First-principles data

Formula  Space group  Theory  Result
zirconium aluminum tin antimonide (Zr₁₀AlSnSb₄)  I422  r2SCAN meta-GGA  mean Bader basin volume (Zr) 17.9 Å³; mean Bader basin volume (Al) 19.9 Å³; mean Bader basin volume (Sn) 28.7 Å³; mean Bader basin volume (Sb) 30.6 Å³
calcium platinum antimonide (CaPt₂Sb₂)  P2₁/m  r2SCAN meta-GGA  mean Bader basin volume (Ca) 14.8 Å³; mean Bader basin volume (Pt) 25.8 Å³; mean Bader basin volume (Sb) 23.6 Å³